Relaxed structures from a DFT study of W substituting for Ru at the coincidence interface of RuAl(110) with Si-terminated 3C-SiC(111)

They can include metastable forms and reference structures, such as a clean host or a free molecule. Learned potentials proposed many of the starting structures, and made any amorphous part.

A periodic cell (Al78C80Ru77Si80W), relaxed in r2SCAN with the first 66 atoms held:
316
Lattice="-8.9482 8.4365 0 -5.9655 -12.6547 0 -0.5415 -0.1772 22.9711" pbc="T T T"
Si -8.289 -10.577 20.204
Si -5.266 -9.76 20.234
Si -10.53 -8.459 20.198
Si -4.512 -6.818 20.2
Si -12.781 -6.377 20.186
Si -9.772 -5.571 20.23
Si -6.78 -4.674 20.187
Si -14.988 -4.277 20.176
Si -3.815 -3.89 20.176
Si -11.979 -3.455 20.225
Si -9.026 -2.583 20.207
Si -6.049 -1.75 20.206
Si -3.044 -0.958 20.249
Si -11.249 -0.465 20.199
Si -8.294 0.38 20.213
Si -5.274 1.254 20.211
Si -10.504 2.497 20.154
Si -7.533 3.328 20.23
Si -9.776 5.386 20.202
Si -7.515 -7.658 20.253
C -7.003 -9.369 20.807
C -9.242 -7.257 20.842
C -3.278 -5.556 20.793
C -11.516 -5.171 20.834
C -8.513 -4.281 20.769
C -5.529 -3.414 20.829
C -2.553 -2.675 20.818
C -10.742 -2.168 20.755
C -12.961 -0.067 20.777
C -10.011 0.809 20.804
C -7.011 1.589 20.839
C -9.258 3.713 20.79
C -6.299 4.602 20.774
C -8.579 6.693 20.828
C -6.235 -6.356 20.936
C -13.73 -3.068 20.883
C -7.768 -1.312 20.882
C -4.812 -0.457 20.858
C -1.851 0.372 20.894
C -4.04 2.533 20.858
Ru -6.372 -0.106 22.499
Ru -6.388 -4.475 22.636
Ru -15.377 -4.432 22.608
Ru -3.488 -0.151 22.619
Ru -9.481 -8.559 22.699
Ru -6.478 -8.618 22.744
Ru -3.326 -4.41 22.695
Ru -9.369 -4.341 22.678
Ru -9.439 -0.077 22.74
Al -11.008 1.851 22.734
Al -10.937 -6.439 22.801
Ru -12.351 -4.352 22.76
Al -4.968 -2.362 22.795
Al -2.024 -2.256 22.817
Al -10.909 -2.214 22.808
Al -7.884 -2.237 22.832
Al -7.847 1.945 22.787
Ru -6.439 4.141 22.818
Al -7.944 6.161 22.79
Al -7.885 -10.7 22.891
Al -7.975 -6.51 22.857
Al -4.991 -6.472 22.894
Al -13.923 -2.303 22.874
Ru -12.575 -0.149 22.872
Al -4.851 2.02 22.853
Ru -9.382 3.953 22.886
Al -7.367 -4.181 1.829
Al -4.387 -4.201 1.836
Ru -5.878 -2.082 1.834
Ru -5.877 2.131 1.847
Ru -8.901 2.185 1.815
Ru -8.883 6.324 1.834
Ru -5.901 -10.542 1.902
Al -10.319 -8.408 1.907
Al -7.414 -8.406 1.864
Ru -11.857 -6.3 1.895
Ru -8.896 -6.266 1.889
Ru -5.916 -6.299 1.929
Al -13.358 -4.2 1.896
Al -10.398 -4.167 1.905
Ru -11.866 -2.053 1.88
Ru -8.866 -2.082 1.858
Ru -2.932 -2.062 1.863
Al -10.326 0.024 1.903
Al -7.372 0.03 1.859
Al -4.419 0.022 1.852
Al -1.397 0.003 1.889
Ru -11.865 2.108 1.902
Ru -2.893 2.1 1.896
Al -4.477 -8.415 1.985
Al -10.453 4.259 1.953
Al -7.347 4.253 1.989
Al -7.425 2.141 3.948
Al -7.37 -10.537 4.009
Ru -8.861 -8.418 3.991
Ru -5.921 -8.415 4.024
Al -10.365 -6.301 4.008
Al -7.398 -6.294 4.014
Al -4.401 -6.303 4.035
Ru -14.839 -4.204 3.988
Ru -11.869 -4.195 3.987
Ru -8.872 -4.179 3.965
Ru -5.886 -4.184 3.956
Ru -2.94 -4.189 4.005
Al -13.336 -2.077 4.002
Al -10.377 -2.072 3.99
Al -7.379 -2.074 3.983
Al -4.398 -2.075 4.004
Al -1.426 -2.084 4.001
Ru -11.853 0.041 4.012
Ru -8.874 0.039 3.977
Ru -5.895 0.025 3.96
Ru -2.91 0.015 3.99
Al -10.364 2.144 4.01
Al -4.399 2.128 3.983
Ru -8.9 4.248 3.999
Ru -5.877 4.241 4.001
Al -7.401 6.344 3.995
Al -7.384 -4.182 6.049
Ru -5.951 2.134 6.028
Ru -5.852 -10.516 6.1
Al -10.352 -8.407 6.087
Al -7.392 -8.413 6.121
Al -4.392 -8.387 6.108
Ru -11.872 -6.3 6.101
Ru -8.866 -6.305 6.114
Ru -5.9 -6.302 6.136
Al -13.355 -4.195 6.091
Al -10.372 -4.188 6.051
Al -4.403 -4.188 6.112
Ru -11.861 -2.062 6.136
Ru -8.897 -2.072 6.085
Ru -5.884 -2.088 6.099
Al -10.37 0.045 6.105
Al -7.388 0.02 6.083
Al -4.396 0.016 6.075
Al -1.419 0.02 6.105
Ru -2.898 2.114 6.085
Ru -11.848 2.164 6.148
Ru -8.884 2.153 6.138
Al -10.372 4.256 6.119
Al -7.404 4.257 6.075
Ru -8.888 6.353 6.137
Ru -2.898 -2.071 6.167
Al -4.519 2.145 7.962
Al -7.275 -10.508 8.087
Ru -8.893 -4.186 8.124
Al -7.404 -2.075 8.126
Ru -5.878 -8.358 8.235
Al -10.355 -6.299 8.16
Ru -14.845 -4.221 8.216
Ru -11.848 -4.166 8.161
Ru -5.93 -4.233 8.188
Al -4.384 -2.12 8.24
Al -10.386 -2.032 8.232
Ru -5.847 0.006 8.174
Ru -11.87 0.102 8.246
Ru -8.871 0.064 8.2
Al -7.351 2.134 8.241
Ru -8.852 4.265 8.24
Ru -5.918 4.259 8.171
Ru -8.879 -8.509 8.274
Al -7.423 -6.319 8.255
Al -4.405 -6.276 8.283
Ru -2.892 -4.181 8.271
Al -13.333 -2.051 8.276
Al -1.419 -2.089 8.323
Al -10.344 2.158 8.318
Al -7.39 6.378 8.259
Ru -2.916 0.099 8.368
Al -4.493 -4.2 10.149
Al -7.348 -8.371 10.209
Al -10.483 -8.254 10.169
Al -7.531 -4.204 10.174
Al -13.306 -4.085 10.175
Al -10.314 -4.078 10.185
Al -7.285 0.033 10.183
Al -10.389 0.085 10.232
W -3.038 2.094 10.16
Al -10.244 4.203 10.227
Al -7.337 4.261 10.218
Ru -5.993 -10.527 10.348
Al -4.423 -8.423 10.277
Ru -11.862 -6.213 10.344
Ru -6.005 -2.152 10.267
Ru -8.847 -2.045 10.29
Al -4.502 -0.255 10.346
Al -1.345 -0.077 10.275
Ru -5.526 2.094 10.339
Ru -9.01 -6.278 10.37
Ru -11.832 -2.047 10.447
Ru -8.727 2.076 10.531
Ru -11.938 2.227 10.646
Ru -8.802 6.423 10.728
Ru -6.031 -6.241 10.793
Ru -2.895 -2.3 10.856
Si -10.404 2.402 12.536
Si -8.33 -10.543 12.604
Si -5.385 -9.781 12.578
Si -4.518 -6.828 12.608
Si -12.74 -6.399 12.563
Si -9.751 -5.526 12.573
Si -15.016 -4.185 12.637
Si -12.007 -3.303 12.612
Si -9.046 -2.543 12.621
Si -6.079 -1.666 12.585
Si -11.326 -0.589 12.63
Si -7.627 3.242 12.623
Si -10.578 -8.533 12.705
Si -7.612 -7.583 12.661
Si -6.789 -4.629 12.673
Si -3.856 -3.787 12.653
Si -3.119 -0.79 12.724
Si -8.331 0.475 12.651
Si -5.341 1.324 12.658
Si -9.802 5.426 12.67
C -3.286 -5.515 13.134
C -6.298 -6.356 13.202
C -11.514 -5.07 13.188
C -2.584 -2.533 13.218
C -8.529 6.722 13.177
C -7.087 -9.281 13.288
C -9.334 -7.221 13.304
C -8.528 -4.247 13.281
C -5.556 -3.375 13.296
C -13.756 -2.99 13.312
C -7.799 -1.255 13.273
C -4.845 -0.4 13.3
C -13.054 -0.081 13.262
C -1.831 0.416 13.299
C -10.08 0.736 13.303
C -9.325 3.752 13.309
C -6.358 4.563 13.262
C -10.739 -2.177 13.399
C -7.059 1.645 13.384
C -4.068 2.496 13.398
Si -3.303 -5.544 15.107
Si -11.522 -5.098 15.121
Si -8.542 6.703 15.137
Si -7.068 -9.302 15.173
Si -9.301 -7.215 15.19
Si -6.293 -6.373 15.154
Si -8.537 -4.251 15.166
Si -5.562 -3.398 15.172
Si -13.763 -2.991 15.178
Si -2.597 -2.555 15.167
Si -10.766 -2.16 15.226
Si -7.8 -1.283 15.168
Si -4.83 -0.426 15.186
Si -13.031 -0.063 15.155
Si -1.834 0.403 15.184
Si -10.047 0.771 15.174
Si -7.054 1.652 15.223
Si -4.066 2.5 15.239
Si -9.307 3.747 15.174
Si -6.325 4.584 15.159
C -5.04 -5.112 15.737
C -6.551 -10.998 15.8
C -8.781 -8.889 15.844
C -5.803 -8.057 15.793
C -11.043 -6.79 15.775
C -8.027 -5.953 15.779
C -13.266 -4.697 15.764
C -10.271 -3.865 15.815
C -7.288 -2.987 15.794
C -4.314 -2.133 15.788
C -12.515 -1.74 15.813
C -1.331 -1.312 15.766
C -9.521 -0.895 15.829
C -6.55 -0.039 15.836
C -3.56 0.798 15.837
C -11.784 1.212 15.764
C -8.806 2.056 15.802
C -5.809 2.916 15.835
C -11.047 4.178 15.754
C -8.057 5.014 15.777
Si -6.547 -11 17.686
Si -8.778 -8.887 17.719
Si -5.793 -8.067 17.697
Si -11.033 -6.795 17.675
Si -8.026 -5.959 17.688
Si -5.044 -5.12 17.653
Si -13.26 -4.693 17.666
Si -10.271 -3.857 17.703
Si -7.288 -2.994 17.682
Si -4.311 -2.152 17.688
Si -12.506 -1.738 17.695
Si -1.33 -1.323 17.683
Si -9.522 -0.889 17.696
Si -6.546 -0.036 17.712
Si -3.56 0.8 17.715
Si -11.771 1.207 17.663
Si -8.787 2.054 17.684
Si -5.802 2.921 17.703
Si -11.036 4.167 17.662
Si -8.047 5.003 17.679
C -8.277 -10.595 18.327
C -5.287 -9.769 18.322
C -10.518 -8.472 18.306
C -7.51 -7.632 18.343
C -4.55 -6.799 18.301
C -12.777 -6.38 18.294
C -9.769 -5.553 18.32
C -6.771 -4.697 18.288
C -15.005 -4.267 18.291
C -3.816 -3.85 18.278
C -12.016 -3.444 18.313
C -9.009 -2.584 18.314
C -6.038 -1.733 18.322
C -3.063 -0.902 18.34
C -11.256 -0.473 18.292
C -8.278 0.368 18.325
C -5.287 1.229 18.331
C -10.526 2.473 18.271
C -7.537 3.309 18.316
C -9.781 5.42 18.291

A periodic cell (Al78C80Ru77Si80W), relaxed in r2SCAN with the first 66 atoms held:
316
Lattice="-8.9482 8.4365 0 -5.9655 -12.6547 0 -0.5415 -0.1772 22.9711" pbc="T T T"
Si -8.289 -10.577 20.204
Si -5.266 -9.76 20.234
Si -10.53 -8.459 20.198
Si -4.512 -6.818 20.2
Si -12.781 -6.377 20.186
Si -9.772 -5.571 20.23
Si -6.78 -4.674 20.187
Si -14.988 -4.277 20.176
Si -3.815 -3.89 20.176
Si -11.979 -3.455 20.225
Si -9.026 -2.583 20.207
Si -6.049 -1.75 20.206
Si -3.044 -0.958 20.249
Si -11.249 -0.465 20.199
Si -8.294 0.38 20.213
Si -5.274 1.254 20.211
Si -10.504 2.497 20.154
Si -7.533 3.328 20.23
Si -9.776 5.386 20.202
Si -7.515 -7.658 20.253
C -7.003 -9.369 20.807
C -9.242 -7.257 20.842
C -3.278 -5.556 20.793
C -11.516 -5.171 20.834
C -8.513 -4.281 20.769
C -5.529 -3.414 20.829
C -2.553 -2.675 20.818
C -10.742 -2.168 20.755
C -12.961 -0.067 20.777
C -10.011 0.809 20.804
C -7.011 1.589 20.839
C -9.258 3.713 20.79
C -6.299 4.602 20.774
C -8.579 6.693 20.828
C -6.235 -6.356 20.936
C -13.73 -3.068 20.883
C -7.768 -1.312 20.882
C -4.812 -0.457 20.858
C -1.851 0.372 20.894
C -4.04 2.533 20.858
Ru -6.372 -0.106 22.499
Ru -6.388 -4.475 22.636
Ru -15.377 -4.432 22.608
Ru -3.488 -0.151 22.619
Ru -9.481 -8.559 22.699
Ru -6.478 -8.618 22.744
Ru -3.326 -4.41 22.695
Ru -9.369 -4.341 22.678
Ru -9.439 -0.077 22.74
Al -11.008 1.851 22.734
Al -10.937 -6.439 22.801
Ru -12.351 -4.352 22.76
Al -4.968 -2.362 22.795
Al -2.024 -2.256 22.817
Al -10.909 -2.214 22.808
Al -7.884 -2.237 22.832
Al -7.847 1.945 22.787
Ru -6.439 4.141 22.818
Al -7.944 6.161 22.79
Al -7.885 -10.7 22.891
Al -7.975 -6.51 22.857
Al -4.991 -6.472 22.894
Al -13.923 -2.303 22.874
Ru -12.575 -0.149 22.872
Al -4.851 2.02 22.853
Ru -9.382 3.953 22.886
Al -7.365 -4.18 1.828
Al -4.387 -4.199 1.835
Ru -5.877 -2.081 1.835
Ru -5.877 2.129 1.845
Ru -8.898 2.185 1.815
Ru -8.882 6.325 1.834
Ru -5.899 -10.543 1.9
Al -10.318 -8.407 1.906
Al -7.412 -8.405 1.862
Ru -11.857 -6.3 1.896
Ru -8.896 -6.266 1.888
Ru -5.915 -6.298 1.928
Al -13.355 -4.2 1.896
Al -10.401 -4.166 1.907
Ru -11.867 -2.053 1.886
Ru -8.865 -2.082 1.859
Ru -2.932 -2.06 1.862
Al -10.326 0.024 1.908
Al -7.372 0.031 1.862
Al -4.421 0.023 1.856
Al -1.396 0.003 1.887
Ru -11.866 2.107 1.895
Ru -2.892 2.1 1.899
Al -4.475 -8.415 1.983
Al -10.451 4.26 1.953
Al -7.347 4.253 1.989
Al -7.347 -10.538 4
Ru -8.857 -8.417 3.988
Ru -5.916 -8.416 4.019
Al -10.369 -6.3 4.01
Al -7.394 -6.292 4.008
Al -4.401 -6.304 4.03
Ru -14.837 -4.214 3.988
Ru -11.873 -4.194 3.992
Ru -8.869 -4.179 3.96
Ru -5.884 -4.182 3.957
Ru -2.942 -4.19 4.001
Al -13.36 -2.082 4.018
Al -10.37 -2.072 3.995
Al -7.377 -2.073 3.987
Al -4.399 -2.075 4.008
Al -1.424 -2.09 4
Ru -11.86 0.034 4.016
Ru -8.87 0.044 3.981
Ru -5.895 0.021 3.97
Ru -2.906 0.015 3.987
Al -10.381 2.141 3.986
Al -7.401 2.141 3.962
Al -4.406 2.127 3.982
Ru -8.898 4.243 4.001
Ru -5.873 4.236 3.997
Al -7.395 6.337 3.997
Al -10.366 -4.182 6.043
Al -7.376 -4.175 6.044
Ru -2.865 2.112 6.043
Al -10.363 -8.403 6.077
Al -7.366 -8.412 6.11
Al -4.408 -8.397 6.119
Ru -11.874 -6.302 6.112
Ru -8.859 -6.297 6.1
Ru -5.895 -6.298 6.13
Al -13.37 -4.193 6.099
Al -4.4 -4.185 6.112
Ru -11.874 -2.064 6.118
Ru -8.879 -2.065 6.094
Ru -5.888 -2.066 6.125
Ru -2.9 -2.086 6.147
Al -10.373 0.037 6.105
Al -7.379 0.038 6.101
Al -4.406 0.019 6.083
Al -1.402 0.004 6.107
Ru -5.907 2.129 6.069
Ru -11.858 2.157 6.146
Ru -8.915 2.157 6.085
Al -7.38 4.244 6.077
Al -10.385 4.255 6.115
Ru -8.877 6.337 6.14
Ru -5.883 -10.523 6.152
Al -4.325 2.184 7.971
Ru -8.88 -4.193 8.11
Al -7.46 2.175 8.091
Al -7.394 -10.54 8.215
Ru -8.856 -8.414 8.167
Al -10.345 -6.303 8.161
Ru -14.846 -4.221 8.239
Ru -11.842 -4.187 8.153
Ru -5.924 -4.233 8.185
Al -7.383 -2.065 8.166
Al -4.402 -2.126 8.226
Al -10.413 -2.043 8.171
Ru -2.927 -0.027 8.223
Ru -11.864 0.105 8.25
Ru -8.873 0.054 8.204
Ru -5.902 4.228 8.224
Ru -8.854 4.287 8.236
Ru -5.884 -8.381 8.254
Al -7.388 -6.316 8.257
Al -4.415 -6.289 8.283
Ru -2.886 -4.185 8.281
Al -13.318 -2.06 8.272
Al -1.41 -2.085 8.324
Ru -5.843 0.168 8.346
Al -10.337 2.16 8.297
Al -7.372 6.384 8.276
Al -7.432 -8.493 10.199
Al -10.337 -8.321 10.154
Al -7.5 -4.17 10.169
Al -4.501 -4.221 10.154
Al -13.244 -4.105 10.177
Al -10.331 -4.144 10.164
Ru -8.951 -2.107 10.242
Al -10.375 0.121 10.232
Al -1.473 0.057 10.239
W -5.708 1.981 10.21
Al -10.221 4.182 10.229
Al -7.37 4.37 10.228
Ru -5.891 -10.534 10.349
Al -4.415 -8.433 10.284
Ru -5.943 -2.142 10.293
Al -4.287 -0.289 10.349
Al -7.439 -0.174 10.256
Ru -3.11 2.095 10.278
Ru -11.799 -6.276 10.372
Ru -8.961 -6.27 10.365
Ru -11.786 -2.049 10.45
Ru -8.554 2.087 10.497
Ru -11.907 2.231 10.649
Ru -6.024 -6.278 10.777
Ru -8.812 6.547 10.786
Ru -2.866 -2.355 10.89
Si -10.429 2.407 12.547
Si -8.354 -10.543 12.576
Si -5.385 -9.773 12.575
Si -7.616 -7.576 12.641
Si -4.522 -6.83 12.605
Si -12.749 -6.394 12.565
Si -9.743 -5.523 12.568
Si -15.021 -4.193 12.619
Si -12.008 -3.296 12.613
Si -9.038 -2.531 12.601
Si -6.068 -1.668 12.597
Si -11.322 -0.585 12.628
Si -7.62 3.233 12.637
Si -10.578 -8.503 12.702
Si -6.788 -4.63 12.668
Si -3.862 -3.792 12.663
Si -3.116 -0.798 12.739
Si -8.313 0.482 12.682
Si -5.365 1.315 12.671
Si -9.814 5.425 12.668
C -3.294 -5.517 13.147
C -6.299 -6.357 13.196
C -11.514 -5.067 13.178
C -2.588 -2.538 13.234
C -8.535 6.718 13.175
C -7.1 -9.283 13.265
C -9.332 -7.213 13.307
C -8.526 -4.237 13.274
C -5.557 -3.38 13.305
C -13.762 -2.99 13.301
C -7.789 -1.255 13.28
C -4.841 -0.402 13.311
C -13.05 -0.079 13.263
C -1.835 0.423 13.285
C -10.071 0.742 13.296
C -9.328 3.748 13.297
C -6.363 4.565 13.263
C -10.735 -2.172 13.397
C -7.066 1.65 13.428
C -4.084 2.505 13.38
Si -3.308 -5.546 15.115
Si -11.523 -5.096 15.117
Si -8.547 6.704 15.135
Si -7.074 -9.302 15.159
Si -9.301 -7.213 15.189
Si -6.296 -6.374 15.15
Si -8.537 -4.247 15.16
Si -5.563 -3.4 15.179
Si -13.768 -2.989 15.17
Si -2.599 -2.558 15.174
Si -10.765 -2.158 15.223
Si -7.796 -1.282 15.172
Si -4.829 -0.425 15.194
Si -13.031 -0.063 15.153
Si -1.836 0.408 15.176
Si -10.046 0.773 15.175
Si -4.073 2.504 15.23
Si -9.31 3.746 15.172
Si -6.329 4.585 15.163
Si -7.057 1.655 15.25
C -5.043 -5.114 15.742
C -6.554 -10.996 15.793
C -8.784 -8.889 15.838
C -5.807 -8.06 15.784
C -11.045 -6.788 15.772
C -8.029 -5.951 15.776
C -13.269 -4.696 15.757
C -10.272 -3.863 15.811
C -7.288 -2.987 15.797
C -4.315 -2.134 15.793
C -12.517 -1.741 15.809
C -1.334 -1.309 15.763
C -9.52 -0.893 15.828
C -6.548 -0.039 15.847
C -3.561 0.803 15.833
C -11.784 1.211 15.765
C -8.813 2.06 15.812
C -5.81 2.921 15.842
C -11.048 4.176 15.757
C -8.062 5.015 15.774
Si -6.548 -10.998 17.683
Si -8.779 -8.887 17.716
Si -5.795 -8.068 17.693
Si -11.034 -6.793 17.674
Si -8.027 -5.958 17.686
Si -5.046 -5.121 17.655
Si -13.261 -4.692 17.663
Si -10.272 -3.856 17.701
Si -7.289 -2.994 17.684
Si -4.312 -2.152 17.691
Si -12.507 -1.739 17.692
Si -1.332 -1.321 17.681
Si -9.523 -0.888 17.695
Si -6.545 -0.036 17.718
Si -3.56 0.803 17.713
Si -11.772 1.206 17.664
Si -8.791 2.056 17.69
Si -5.8 2.924 17.707
Si -11.036 4.166 17.664
Si -8.049 5.004 17.678
C -8.277 -10.594 18.326
C -5.288 -9.769 18.319
C -10.517 -8.47 18.307
C -7.511 -7.632 18.34
C -4.551 -6.801 18.299
C -12.778 -6.379 18.292
C -9.77 -5.552 18.318
C -6.772 -4.697 18.289
C -15.006 -4.265 18.289
C -3.817 -3.851 18.279
C -12.017 -3.444 18.31
C -9.01 -2.584 18.313
C -6.039 -1.734 18.324
C -3.064 -0.9 18.339
C -11.256 -0.474 18.291
C -8.279 0.369 18.326
C -5.287 1.231 18.332
C -10.529 2.473 18.274
C -7.538 3.31 18.317
C -9.783 5.422 18.29
